Li3Mg2PaSe6 [C2/m] | DFT-HSE06 | theoretical bandgap energy 2.73 eV
Cs2CrTiS4 [Fddd] | DFT-HSE06 | theoretical bandgap energy 1.67 eV
K2NaSmCl6 [P21/c] | DFT-HSE06 (remark: 4f levels left out) | theoretical bandgap energy 6.68 eV
K4Br3Cl [Cmmm] | DFT-HSE06 | theoretical bandgap energy 5.75 eV
Be2SnGeP4 [I-4] | GW (G₀W₀@r²SCAN) | theoretical bandgap energy 1.81 eV
defect pyrochlore sodium metaantimonate | DFT-HSE06 | theoretical bandgap energy 3.53 eV; vs observed: NaSbO3 (ilmenite, R-3): band gap = 3.6 eV
MgSb2S4 [C2/m] | DFT-HSE06 | theoretical bandgap energy 1.97 eV
hexagonal trilithium antimonide [P63/mmc] | DFT-HSE06 | theoretical bandgap energy 0.95 eV; vs observed: band gap = 1.0 eV (hexagonal, n-type)
Ra2MoF8 [C2/m] | r²SCAN+U | theoretical bandgap energy 1.89 eV
InBr2Cl [Cm] | r²SCAN+rVV10 | theoretical bandgap energy 3.25 eV
SrCo2Ga9 [P6/mmm] | DFT-r2SCAN | theoretical bandgap energy 0.00 eV
Cs2Ga2O(BO3)2 [P21/c] | DFT-HSE06 | theoretical bandgap energy 5.74 eV